{"formula": "CrB-type ScSi", "sg": "Cmcm", "case": "(100) surface, 7.9 Å film", "xc": "r2SCAN+D3(BJ)-ATM", "surface energy [J/m^2]": 2.2}
{"formula": "Au2PdMg4 (0001)", "sg": "R-3m, rhombohedral", "case": "thickness t = 14.6 Å", "xc": "r2SCAN+SOC", "remark": "doubtful", "vacuum work function [eV]": 3.4}
{"formula": "CoZr5Sb3", "sg": "P63/mcm, hexagonal", "case": "Ti_Zr (17-fold site), 1 of 20 replaced", "xc": "LDA", "electronic density of states near the Fermi level (within about 0.4 eV) [states/eV per atom]": 0.737}
{"formula": "millerite (NiS)", "sg": "R3m", "case": "(11-20) surface, 18.8 Å film", "xc": "PBEsol", "electronic density of states near the Fermi level (within about 0.2 eV) [states/eV per atom]": 0.451}
{"formula": "CsRbBi2O5", "sg": "P1", "xc": "PBEsol", "volume [Å³ per atom]": 23}
{"formula": "Ga4P2AsSb", "sg": "P2221, orthorhombic", "case": "Si_As, 1 of 4 replaced", "xc": "MACE-MPA-0 (machine-learned potential)", "energy of substitution [eV]": 0.9}
{"formula": "Mo4BSi", "sg": "P4/mcc, tetragonal", "xc": "r2SCAN+SOC", "electronic density of states near the Fermi level (within about 0.4 eV) [states/eV per atom]": 0.667}
{"formula": "Ga4In2As3Sb3 (10-10)", "sg": "P31m, trigonal", "case": "thickness t = 12.7 Å", "xc": "HSE06", "calculated minimum direct band gap [eV]": 1.192}
{"formula": "CuPd2Sc3 (1 1 0)", "sg": "P4/mmm, tetragonal", "case": "thickness t = 4.6 Å", "xc": "r2SCAN", "mean nearest-neighbour (NN) spacing [angstrom]": 2.625, "film thickness measured between the outermost atomic centers [angstrom]": 2.393, "separation of the closest pair of atoms [angstrom]": 2.592}
{"formula": "Ni6Ir2Mn", "sg": "P-1, triclinic", "xc": "HSE06", "remark": "not the ground state", "calculated energy band gap [eV]": 0.0}
{"formula": "Al4ScY3 (1 1 0)", "sg": "P4/mmm, tetragonal", "case": "thickness t = 7.4 Å", "xc": "PBEsol", "electronic density of states near the Fermi level (within about 0.2 eV) [states/eV per atom]": 1.045}
{"formula": "PtRh3 (1 0 0)", "sg": "I4/mmm, tetragonal", "case": "thickness t = 5.7 Å", "xc": "r2SCAN+D3(BJ)-ATM", "surface energy [J/m^2]": 2.7}
{"formula": "NiRbCsCl5", "sg": "Imm2, orthorhombic", "xc": "WC", "remark": "doubtful: it includes the strain energy of another functional's geometry", "enthalpy of mixing ΔH_mix from the I4mm end members Cs2NiCl5 and Rb2NiCl5 [meV per atom]": 2.734}
{"formula": "Rb2NaZrOF5", "sg": "I4mm", "xc": "PBEsol", "remark": "doubtful", "reciprocal of the direction-averaged inverse hole effective mass [mₑ]": 4.315}
{"formula": "Nb2MoAlC2", "sg": "P3m1", "case": "neutral Al vacancy (next to 6 Al, 3 Mo and 3 Nb), 48-atom cell", "xc": "r2SCAN", "average outward relaxation of the first-neighbor shell around the defect [angstrom]": 0.004, "maximum change in position of a host atom [angstrom]": 0.187}
{"formula": "TcUC2 (0 0 1)", "sg": "Pnma, orthorhombic", "case": "thickness t = 11.0 Å", "xc": "MS-PBEl", "remark": "doubtful: it includes the strain energy of another functional's geometry", "surface energy [J/m^2]": 2.7}